Simulation summary

ZnO (F-43m) (+2.25% shear strain between [001] and [110]) was studied in rigid-ion Morse (force field), where its E(ε) − E(0) equals 1.269 meV per atom and its shear stress τ equals 1.552 GPa.
Na<sub>3</sub>AuO (sodium gold oxide) (No. 221) (biaxially strained by +1% in the (001) plane) was studied in r²SCAN, where its E(ε) − E(0) equals 0.798 meV per atom and its average in-plane normal stress (+ tensile, − compressive) equals 0.834 GPa.